Simulation summary

MgPb2S3 (Immm) was studied in DFT (PBEsol), where its average electron effective mass equals 0.24 m0.

RhTeCl (C2/m) was studied in r2SCAN+rVV10 (remark: doubtful), where its average electron effective mass equals 0.47 m0.

A nanosheet of BiSbSeTe2 (R-3m) (3 monolayers) was studied in r2SCAN+D4, where its average electron effective mass equals 0.10 m0.

A nanosheet of CdI2-type SiS2 (1-layer-thick film) was studied in DFT (PBEsol), where its average electron effective mass equals 0.26 m0.

Within r2SCAN+D3(BJ), WMoS3Te (Cm) is found to have an average electron effective mass of 0.55 m0.

K6H4ClF (C2/m) was studied in DFT (PBEsol), where its average electron effective mass equals 0.54 m0.

Within HSE03, Se3S (P1) is found to have an average electron effective mass of 0.69 m0.

Within DFT (LDA), Mg2AgGaS4 (I-42m) is found to have an average electron effective mass of 0.21 m0.

Ga2SeS (Pm) was studied in r2SCAN+rVV10 (remark: doubtful), where its average electron effective mass equals 0.40 m0.

A nanosheet of SbSeCl (P21/m) (3 monolayers) was studied in PBEsol+D3(BJ), where its average electron effective mass equals 0.24 m0.

2H-WSe2 was studied in rev-vdW-DF2 (remark: doubtful), where its average electron effective mass equals 0.48 m0.

Rb2PdCl3I (Amm2) was studied in rMGGAC, where its average electron effective mass equals 1.11 m0.

Within r2SCAN+D3(BJ), a nanosheet of FeOCl-type ZrNCl (2 monolayers) is found to have an average electron effective mass of 0.37 m0.

Within HSE06+D3(BJ), a nanosheet of CuSe2Cl (P21/c) (5 monolayers) is found to have an average electron effective mass of 0.97 m0.

Within DFT (PBEsol), Cd4HgS2Se3 (Cm) is found to have an average electron effective mass of 0.04 m0.

Within WC, CaAl2Se4 (I422) is found to have an average electron effective mass of 0.21 m0.